monoclinic ordered In₀.₆Al₀.₄P (C2/m)
functional: PET-MAD-S 1.6 (machine-learned potential)
G_H: 56.03 GPa
VRH-averaged elastic modulus E: 138.9 GPa
ν_H: 0.240
longitudinal wave speed c_L in a polycrystal: 5.785 km/s
transverse sound velocity v_t of the polycrystalline aggregate: 3.384 km/s
Debye temperature (elastic): 420.3 K

Co6NiCu3 (P3m1)
functional: MACE-MPA-0 (machine-learned potential)
G_H: 71.65 GPa
VRH-averaged elastic modulus E: 188.3 GPa
c11: 292.0 GPa
c12: 150.2 GPa
c13: 83.53 GPa
c33: 306.1 GPa

monoclinic RbTlIn₂I₄ (P2/m)
functional: HSE
G_H: 5.53 GPa
VRH-averaged elastic modulus E: 14.51 GPa
ν_H: 0.312
longitudinal wave speed c_L in a polycrystal: 2.089 km/s
transverse sound velocity v_t of the polycrystalline aggregate: 1.091 km/s
Debye temperature (elastic): 101.5 K

Hg3Zn2Te5 (I-4m2)
functional: GGA-PBEsol
G_H: 17.06 GPa
VRH-averaged elastic modulus E: 45.42 GPa
c11: 71.56 GPa
c12: 25.02 GPa
c13: 38.07 GPa
c33: 58.89 GPa

tetragonal ordered Hf₀.₂Zr₀.₈N (I4/mmm)
functional: PET-OMat-S (machine-learned potential)
G_H: 129.3 GPa
VRH-averaged elastic modulus E: 328.9 GPa
c11: 404.1 GPa
c12: 200.4 GPa
c13: 116.4 GPa
c33: 486.1 GPa

orthorhombic InAu₃Sn (Pmmn)
functional: PET-MAD-S 1.6 (machine-learned potential)
G_H: 15.11 GPa
VRH-averaged elastic modulus E: 42.56 GPa
ν_H: 0.409
longitudinal wave speed c_L in a polycrystal: 2.756 km/s
transverse sound velocity v_t of the polycrystalline aggregate: 1.084 km/s
Debye temperature (elastic): 131.9 K

tetragonal CuZnCdInS₄ (I4̄)
functional: r²SCAN
G_H: 25.82 GPa
VRH-averaged elastic modulus E: 69.14 GPa
maximum zone-centre vibrational frequency of the computational cell: 321.7 cm⁻¹
mixing enthalpy with respect to I4̄2m CuCd₂InS₄ and I4̄2m CuZn₂InS₄: -0.162 meV atom⁻¹
ν_H: 0.339
longitudinal wave speed c_L in a polycrystal: 4.782 km/s

Fe3PtPd2 (Pmmm)
functional: EAM (force field)
G_H: 57.40 GPa
VRH-averaged elastic modulus E: 155.8 GPa
ν_H: 0.357
longitudinal wave speed c_L in a polycrystal: 4.615 km/s
transverse sound velocity v_t of the polycrystalline aggregate: 2.177 km/s
Debye temperature (elastic): 309.0 K

monoclinic ordered Ba₀.₇₅Ca₀.₂₅Te (P2/c)
functional: PET-MAD-S 1.6 (machine-learned potential)
G_H: 18.79 GPa
VRH-averaged elastic modulus E: 47.38 GPa
ν_H: 0.260

tetragonal NbV₄W₅ (P4/mmm)
functional: SevenNet-0 (machine-learned potential)
G_H: 31.60 GPa
VRH-averaged elastic modulus E: 90.65 GPa
c11: 312.8 GPa
c12: 193.0 GPa
c13: 197.6 GPa
c33: 269.0 GPa

monoclinic Ca₂Ge₃O₈ (C2/m)
functional: SevenNet-l3i5 (machine-learned potential)
G_H: 55.81 GPa
VRH-averaged elastic modulus E: 146.5 GPa
ν_H: 0.312
longitudinal wave speed c_L in a polycrystal: 6.746 km/s
transverse sound velocity v_t of the polycrystalline aggregate: 3.525 km/s
Debye temperature (elastic): 511.2 K

TaRh5Ga4 (P4/mmm)
functional: MACE-MPA-0 (machine-learned potential)
G_H: 65.91 GPa
VRH-averaged elastic modulus E: 177.7 GPa
c11: 283.7 GPa
c12: 139.4 GPa
c13: 167.8 GPa
c33: 241.5 GPa